Computed values

With transition-state theory on HSE06-D3(BJ)//r²SCAN+rVV10, we obtain for the reaction O-GaMe2* + O → O-GaMe(CH2)* + OH (hydrogen abstraction by a radical; following O-H* + GaMe3 → O-GaMe2* + CH4; the grafted Ga is bonded to one O and one OH of the surface) on α-cristobalite SiO2(101) surface with 4.9 single silanol groups/nm² (slab area 1.63 nm² per cell) (remark: not checked against measurements) a log10 of the number of barrier crossings per second per free site from the gas at 1 Torr and 300 °C of 4.9 and a log10 of the number of barrier crossings per second per free site from the gas at 1 Torr and 400 °C of 4.7. Calculations on the etch step Cl2(g) → Cl (held as an anion, near the surface but with no covalent bond to it) + Cl (on a further Si and a further Si), with the surface's Si-Si parted (the first reaction of Cl2 near the Ge-Si back bond of (*Si)2(*SiCl)GeCl; Ge in place of the reacting Si atom) on Si(100)-(2×1), with one Cl on each dimer atom (1.18 nm² cell) with transition-state theory on rev-vdW-DF2//r²SCAN+rVV10 (remark: r2SCAN+rVV10 missed its lab check on barriers; another bond may react more easily) yield a common logarithm of the reaction frequency per free site in s⁻¹ at 25 °C, gas supplied at 1 Torr of -7.6, a common logarithm of the reaction frequency per free site in s⁻¹ at 250 °C, gas supplied at 1 Torr of -3.5, a common logarithm of the reaction frequency per free site in s⁻¹ at 600 °C, gas supplied at 1 Torr of -1.1, a log10 of the unimolecular rate constant in s⁻¹ at 25 °C, adsorbed state to transition state of -0.8 and a log10 of the unimolecular rate constant in s⁻¹ at 250 °C, adsorbed state to transition state of 4.4.